Simulation summary

Formula  Symmetry  Functional  Volume [A^3/atom]
NaMn2AlO6  C2/m  r²SCAN+rVV10  10.3